{"formula": "Tb5SnTe5", "sg": "C2/m", "xc": "r²SCAN", "electrical resistivity at 300 K [μΩ cm]": 35.3}
{"formula": "Sn4Se4I", "sg": "I4/m, tetragonal", "xc": "r2SCAN+rVV10, for the best-conducting or the mean polarisation", "energy ħω_pl of the lowest plasma resonance (highest-conductivity or mean polarisation) [eV]": 1.17}
{"formula": "Ca3Ga3N5", "sg": "P-1", "xc": "r²SCAN", "E_form [eV atom⁻¹]": -0.84}
{"formula": "pyrite-type SiN2", "xc": "r²SCAN", "optical dielectric constant": 5.20, "lowest optical phonon frequency [cm⁻¹]": 419, "highest optical phonon frequency for q → 0 including the nonanalytic term [cm⁻¹]": 1019, "Pekar factor 1/ε∞ − 1/ε_0": 0.0984}